alpha-Al2O3, N atom occupying an O lattice site, μ_tot(q = +3) = 0 μB, μ_tot(q = +2) = 1 μB | HISS (remark: it has rearranged away from the named sites; a lower electronic state was found; from an extrapolated curve; such barriers missed their lab check, and real ones can be far lower) | classical electron trapping barrier from configuration-coordinate potential energy curves, defect charge +3 before capture 0.56 eV
rutile TiO2, Ru atom occupying a Ti lattice site, μ_tot(q = -1) = 1 μB, μ_tot(q = -2) = 0 μB | HSE06 (remark: depends on the cell's size; the host also self-traps holes; such barriers missed their lab check, and real ones can be far lower) | classical barrier for hole capture at charge state -2 (configuration-coordinate diagram) 1.99 eV | Marcus-theory energy barrier to hole capture, initial charge -2 2.28 eV
wurtzite GaN (P63mc), As on N's site next to B on Ga's site, net spin 0 μB at charge +2 and 1 μB at charge +1 | HISS (remark: one vibration describes it poorly; such barriers missed their lab check, and real ones can be far lower) | classical barrier for hole capture at charge state +1 (configuration-coordinate diagram) 0.02 eV
m-HfO2, H–O defect pair (H_i–O_i), M_tot = 1 μ_B at q = +2, M_tot = 0 μ_B at q = +1, metastable state at q = +1 | HISS (remark: the pair isn't bound at some charges; one vibration describes it poorly; one charge is only metastable; the host also self-traps holes; from an extrapolated curve; such barriers missed their lab check, and real ones can be far lower) | classical barrier for hole capture at charge state +1 (configuration-coordinate diagram) 0.05 eV | Marcus-theory energy barrier to hole capture, initial charge +1 0.03 eV
4H-SiC (P63mc), N on C's site next to O on C's site, on the hexagonal site of C and the quasi-cubic site of C, net spin 0 μB at charge +1 and 1 μB at charge 0, in a metastable form at charge +1 | r2SCAN (remark: one charge is never the lowest (negative U); from an extrapolated curve; such barriers missed their lab check, and real ones can be far lower) | classical electron trapping barrier from configuration-coordinate potential energy curves, defect charge +1 before capture 0.16 eV | Marcus barrier for electron capture in charge state +1 0.13 eV | Marcus-theory energy barrier to hole capture, initial charge 0 0.84 eV
wurtzite AlN (P63mc), Pt on Al's site, net spin 2 μB at charge +1 and 3 μB at charge 0 | DD-r2SCAN (remark: from an extrapolated curve; such barriers missed their lab check, and real ones can be far lower) | classical barrier for hole capture at charge state 0 (configuration-coordinate diagram) 0.66 eV
cubic diamond (C), B-vacancy complex (B_C–V_C), μ_tot(q = -1) = 2 μB, μ_tot(q = -2) = 1 μB | HSE06 (remark: the pair isn't bound at some charges; from an extrapolated curve; such barriers missed their lab check, and real ones can be far lower) | classical electron trapping barrier from configuration-coordinate potential energy curves, defect charge -1 before capture 1.33 eV
HfZrO4 (Pc), interstitial O, net spin 0 μB at charge +2 and 1 μB at charge +1, in a metastable form at charge +1 | DD-r2SCAN (remark: one charge is never the lowest (negative U); the carrier changes its orbital on the way; the host also self-traps holes; such barriers missed their lab check, and real ones can be far lower) | classical barrier for hole capture at charge state +1 (configuration-coordinate diagram) 0.17 eV